Simulation summary

When CuHfNS in R-3m is calculated with r2SCAN meta-GGA, the n-type DOS effective mass is 2.9 m_0, the effective conduction band density of states (300 K) is 1.2e+20 cm⁻³, the spacing of the two lowest CBs is 1.08 eV, the hole effective mass is 1.5 m_0, the density of states effective mass of holes is 3.0 m_0 and the 300 K effective density of valence-band states NV is 1.3e+20 cm⁻³.